{"formula": "N6Zn", "sg": "C2", "xc": "PBEsol", "bulk modulus B_0 [GPa]": 17}
{"formula": "Cu3Ti", "sg": "P4/mmm", "xc": "BEEF-vdW", "bulk modulus B_0 [GPa]": 116}
{"formula": "Zn5S2Se2Te", "sg": "R3m", "xc": "PET-OMat-S+D3(BJ) (machine-learned potential)", "bulk modulus B_0 [GPa]": 62}
{"formula": "MgHg3Te4", "sg": "P-43m", "xc": "PBEsol", "bulk modulus B_0 [GPa]": 40}